Simulation summary

1. HfZr3N2 in Amm2, C substituting for N (next to 1 Hf and 5 Zr), 1 in 8: r2SCAN meta-GGA length of lattice vector a 3.302 Å, lattice constant b 7.681 Å, c lattice constant 7.603 Å, mean distance between the dopant and its 6 nearest neighbours 2.286 Å, change in average atomic volume 0.762 %
2. Cr₃HfN₇Ti₃ in I4mm, substitutional oxygen on the nitrogen site (site 6 of 7), 7.14% O doping: r2SCAN meta-GGA (remark: not the ground state) length of lattice vector a 3.030 Å, c lattice constant 29.64 Å, mean distance between the dopant and its 6 nearest neighbours 2.169 Å, change in average atomic volume 0.470 %
3. gallium tantalate (GaTaO₄) in Cmmm: HSE06 hybrid DFT length of lattice vector a 6.464 Å, lattice constant b 6.685 Å, c lattice constant 3.023 Å
4. TaWMo5 in I4mm: r2SCAN meta-GGA length of lattice vector a 3.169 Å, c lattice constant 22.26 Å